[PBEsol on HSE06 geometries] w-AlN, Si-for-Al substitution next to a vacant N site, charge +1, spin 1/2, about Cs symmetry, nucleus: Al with 4 N at 1.88 to 1.90 Å, 6.3 Å from the atom with the most spin, mean of 2 alike (remark: the isotropic part lacks core polarization): ²⁷Al Fermi contact coupling A_iso = 12.1 MHz, ²⁷Al anisotropic hyperfine constant b (A∥ = a + 2b) = 1.28 MHz
[DD-PBE0 on HSE06 geometries] sapphire (Al2O3), Os-for-Al substitution, charge +1, spin 1, about C1 symmetry, nucleus: Al with 6 O at 1.83 to 2.00 Å, 2.87 Å from the atom with the most spin (remark: not fully relaxed; the isotropic part lacks core polarization): ²⁷Al Fermi contact coupling A_iso = 8.55 MHz, ²⁷Al anisotropic hyperfine constant b (A∥ = a + 2b) = 0.93 MHz